Calculated properties

According to DFT-PBE, hcp Y (P63/mmc) (-1.2% biaxial strain in the (0001) plane) (remark: doubtful) has a mean Fermi velocity of 2.468 10⁵ m/s.
According to EAM (force field), Mo2TaTi (No. 47) has a volume of 17 Å³ per atom.